compound	symmetry	case	functional	remark	result	experiment
Rb2ZnO2	Ibam	-	HSE	-	theoretical least direct gap 3.72 eV	-
SiC	P-6m2, No. 187	-	HSE	-	theoretical band gap 1.4 eV	SiC (2H, P63mc): band gap 3.2 eV
Nb3VO10	P21/c	-	r²SCAN	-	shear modulus 62 GPa; Young's modulus 159 GPa	-
Zr3Sr2Ba2O8Se2	I4/mmm, No. 139	(001) slab	r²SCAN	-	surface energy 0.2 J/m²	-
Cd2Ca3O5	Immm, No. 71	-	G0W0 with the Bethe-Salpeter equation (from r2SCAN)	estimated for the indirect exciton, with the direct one at 3.10 eV	theoretical optical gap by G0W0 and the Bethe-Salpeter equation 2.92 eV	-
Bi2Cu3S2	I213, No. 199	-	r2SCAN+rVV10	-	net moment 0.0 μB per atom	-
BaMgPO4F	P21/c, No. 14	-	r²SCAN	-	energy of formation -3.1 eV per atom	-
Cu3AsSeS3	Cm	-	r²SCAN	-	energy of the cheapest swap of two unlike atoms 1.25 eV	-
HgY2Se4	Fd-3m, No. 227	-	r2SCAN+rVV10	-	bulk modulus 59 GPa	-
Ca3MoO6	R3	-	r²SCAN	-	static permittivity 17	-
ThPd2La4Te8	C2, No. 5	-	r2SCAN+rVV10	-	net moment 0.0 μB per atom	-
V4CrNaO12	C2/c, No. 15	-	r2SCAN+U	the magnetic order is undecided	largest atomic moment 2.36 μB; magnetisation 0.17 T; lead of parallel spins over the best other order 0.0 meV per magnetic atom	-
Hf3N4	R-3m, No. 166	-	r2SCAN+rVV10	-	shear modulus 78 GPa; Young's modulus 210 GPa	-
VP2O7	P-1, No. 2	-	HSE	-	theoretical least direct gap 2.67 eV	-
HfPbS3	Pnma, No. 62	(101) slab	r²SCAN	-	surface energy 0.5 J/m²	-
Pd4CaBaSi4	C2, No. 5	-	r²SCAN	-	bulk modulus 97 GPa	-
Pd38Zn6As	Amm2	-	DFT-LDA	-	volume 14 Å³ per atom	-
RuSrGe3	I4mm, No. 107	-	r²SCAN	-	density 6.66 g/cm³; energy above competing phases 63 meV/atom; cohesive energy 4.37 eV/atom; states at Fermi level 0.53 per eV per atom	-
HfNb2AlC2	P63/mmc	-	r²SCAN	-	energy of formation -0.8 eV per atom	-
Pt6VMg	Fm-3m, No. 225	-	r²SCAN	-	shear modulus 104 GPa; Young's modulus 271 GPa	-
BaWS4	Pnma	-	DD-RSH-CAM with spin-orbit coupling	-	theoretical excess of the least direct gap over the band gap by DD-RSH-CAM 0.17 eV	-
CdMgCa3O5	Cm, No. 8	start: r²SCAN	GW (G0W0@r2SCAN)	-	theoretical band gap 4.6 eV	-
Fe3CaB2	P6/mmm, No. 191	-	r²SCAN	-	bulk modulus 140 GPa	-
Bi2OS2	Cmcm, No. 63	-	r2SCAN+D4	-	volume 22 Å³ per atom	-